DFT results

Task: estimate the r2SCAN+D3(BJ) result for C$_{14}$H$_{18}$Ag$_{2}$Cl$_{4}$N$_{2}$ [C2/m] ((001) plane strained biaxially by +3%, remaining dimensions unchanged) (remark: doubtful).
Answer: electron effective mass m* 1.43 m₀

Task: estimate the r2SCAN+D3(BJ) result for C$_{11}$H$_{20}$N$_{2}$O$_{3}$ [P1] (remark: doubtful).
Answer: electron effective mass m* 5.77 m₀

Task: estimate the HSE06+D3(BJ) result for alpha-nitrogen (N) (-2.4% [110] uniaxial strain).
Answer: electron effective mass m* 1.51 m₀

Task: estimate the PBEsol result for NaCaIrH6 [P4/nmm] (+1.6% biaxial strain in the (001) plane, other dimensions held).
Answer: electron effective mass m* 0.53 m₀

Task: estimate the vdW-DF2 result for CdI2-type silicon disulfide ([0001], [11-20] shear strain component = +2.25%) (remark: doubtful).
Answer: electron effective mass m* 0.41 m₀

Q: What does r2SCAN give for potassium tetratitanate (K$_{2}$Ti$_{4}$O$_{9}$) [C2/m] (+1.2% [010] uniaxial strain) (remark: doubtful)?
A: The electron effective mass m* is 2.68 m₀.

Q: What does r2SCAN+D3(BJ) give for C$_{6}$H$_{12}$Se$_{2}$ [P-1] (0.5 GPa)?
A: The electron effective mass m* is 2.46 m₀.

Task: estimate the HSE06 result for Cl$_{6}$Cs$_{2}$HgPb [Fm-3m] (-3.6% [111] uniaxial strain) (remark: doubtful).
Answer: electron effective mass m* 0.28 m₀

Q: What does PBEsol give for AlAs$_{5}$B$_{2}$Ga$_{2}$ [Cm] ((010) biaxial strain, ε = -1%) (remark: doubtful: the gap is so narrow that the bands may be inverted)?
A: The electron effective mass m* is 0.36 m₀.

Q: What does WC give for BeMnS$_{2}$ [I-42d] (4.5 GPa) (remark: doubtful)?
A: The electron effective mass m* is 2.53 m₀.

Q: What does r2SCAN give for La$_{4}$O$_{8}$Pt [Cmmm] (remark: doubtful)?
A: The electron effective mass m* is 1.60 m₀.

Q: What does LMBJ give for AlInS$_{2}$Se [Cmc2$_{1}$] ((010) plane strained biaxially by +3%, remaining dimensions unchanged)?
A: The electron effective mass m* is 0.42 m₀.

Task: estimate the r2SCAN+D3(BJ) result for B$_{2}$O$_{9}$S$_{2}$ [C2] (3 GPa).
Answer: electron effective mass m* 0.64 m₀

Task: estimate the r2SCAN+D3(BJ) result for C4H6Cl10Si4 [P-1].
Answer: electron effective mass m* 0.86 m₀

Q: What does r2SCAN give for Al$_{3}$AsBP$_{3}$ [P3m1]?
A: The electron effective mass m* is 0.20 m₀.

Q: What does PBEsol give for MgN$_{4}$Sc$_{2}$Si [I-42m] (lattice fixed to that of MgGa$_{2}$SiN$_{4}$)?
A: The electron effective mass m* is 0.71 m₀.

Q: What does LDA give for GaO$_{3}$Sc [P6$_{3}$/mmc]?
A: The electron effective mass m* is 0.28 m₀.

Q: What does PBEsol give for PbTi2SiO6 [Fm-3m] (at 8 GPa) (remark: doubtful)?
A: The electron effective mass m* is 0.59 m₀.

Q: What does HSE06+D3(BJ) give for C$_{8}$H$_{8}$N$_{2}$O$_{2}$ [C2/c] (1.5 GPa)?
A: The electron effective mass m* is 1.76 m₀.

Q: What does LDA give for C$_{20}$H$_{17}$N$_{3}$O$_{3}$ [P1] (remark: doubtful)?
A: The electron effective mass m* is 4.35 m₀.

Q: What does PBEsol give for Mg$_{3}$O$_{8}$P$_{2}$ [Cmce]?
A: The electron effective mass m* is 0.43 m₀.

Task: estimate the r2SCAN result for CoPS [Pmn21].
Answer: electron effective mass m* 0.73 m₀

As measured, CdS (P63mc) has an electron mass of 0.2 m_e (at Γ).
Q: What does HSE06 give for hawleyite (cadmium sulfide)?
A: The electron effective mass m* is 0.17 m₀.

Task: estimate the r2SCAN result for ordered NaO$_{4}$I$_{0.5}$Br$_{0.5}$ [I-4m2].
Answer: electron effective mass m* 0.69 m₀